Task: estimate the DFT-PBE result for a sheet of Bi2 O1 Se2.
Answer: E$_{vac}$ − E$_{CBM}$ 4.27 eV

Q: What does DFT-PBEsol give for a sheet of Sb4 Se3 Te3 (biaxially strained in plane by +4.5%) (remark: doubtful)?
A: The E$_{vac}$ − E$_{CBM}$ is 4.92 eV.

Task: estimate the DFT-PBE result for a sheet of Ge1 Sb2 Se2 Te2 (remark: doubtful).
Answer: E$_{vac}$ − E$_{CBM}$ 4.06 eV

Q: What does DFT-r2SCAN give for a sheet of SnBi2Se4 (remark: doubtful)?
A: The E$_{vac}$ − E$_{CBM}$ is 5.64 eV.

Q: What does revTPSS give for a sheet of GeSe2 (+1.6% biaxial strain in its plane)?
A: The E$_{vac}$ − E$_{CBM}$ is 5.75 eV.

Task: estimate the DFT-PBEsol result for a sheet of Ga1 In1 Se2.
Answer: E$_{vac}$ − E$_{CBM}$ 4.14 eV

Task: estimate the DFT-PBEsol result for a sheet of Mo1 S1 Se3 Te2 W2 (biaxially strained in plane by -0.75%) (remark: doubtful).
Answer: E$_{vac}$ − E$_{CBM}$ 3.57 eV

Task: estimate the PBE+D3(BJ) result for a sheet of BiSb3Te6 (+1.5% biaxial strain in its plane).
Answer: E$_{vac}$ − E$_{CBM}$ 4.53 eV

Task: estimate the DFT-PBE result for a sheet of Mo1 Te4 W1.
Answer: E$_{vac}$ − E$_{CBM}$ 3.72 eV

Q: What does DFT-PBE give for a sheet of Br1 Cl1 N2 Zr2 (remark: doubtful)?
A: The E$_{vac}$ − E$_{CBM}$ is 4.48 eV.

Q: What does PBE+D3(BJ) give for a sheet of Br1 Li1 O4?
A: The E$_{vac}$ − E$_{CBM}$ is 5.06 eV.

Q: What does PBEsol+D3(BJ) give for a sheet of Br6 Ga1 Sb1?
A: The E$_{vac}$ − E$_{CBM}$ is 4.57 eV.

Task: estimate the vdW-DF-cx result for a sheet of In2 S1 Se1 (remark: doubtful).
Answer: E$_{vac}$ − E$_{CBM}$ 4.72 eV

Task: estimate the DFT-PBEsol result for a sheet of Ge1 S1 Se1 Sn1 (biaxially strained in plane by +4%) (remark: doubtful).
Answer: E$_{vac}$ − E$_{CBM}$ 3.89 eV

Task: estimate the PBE+U result for a sheet of CoI2 (remark: doubtful).
Answer: E$_{vac}$ − E$_{CBM}$ 4.39 eV

Q: What does WC give for a sheet of S2 Zr1 (+1.5% uniaxial strain along the shortest lattice vector)?
A: The E$_{vac}$ − E$_{CBM}$ is 5.29 eV.